trifluorosulfonium tetrafluoroborate (P31c, No. 159)
functional: the Bethe-Salpeter equation for an X-ray absorption spectrum (on r²SCAN's bands)
σ_abs at the first S K-edge XAS peak (BSE): 1.49 Mb